First-principles data

| formula | space group | theory | calculated band gap [eV] | measured |
|---|---|---|---|---|
| YN | F-43m | HSE06 | 3.05 | YN (Fm-3m): band gap 1.5 eV |
| rhombohedral CdNi₂TeO₆ | R3, No. 146 | HSE06 | 2.83 | - |
| monoclinic YZr₄N₆ (yttrium zirconium nitride) | C2/m, No. 12 | r2SCAN+rVV10 | 0.00 | - |
| monoclinic Bi₂ZnTiO₆ (bismuth zinc titanium oxide) | Cm, No. 8 | HSE06 | 2.62 | - |
| orthorhombic Sr₂Ni₉Ga intermetallic | Cmmm, No. 65 | r2SCAN | 0.00 | - |
| orthorhombic La₈Ir₂₄Ga₁₅Bi intermetallic | Cmm2, No. 35 | r2SCAN | 0.00 | - |
| Rh3Cu2Sb | P-62m | r2SCAN+rVV10 | 0.00 | - |
| triclinic MnTe₇Se₈O₃₂ | P1, No. 1 | HSE06 | 2.46 | - |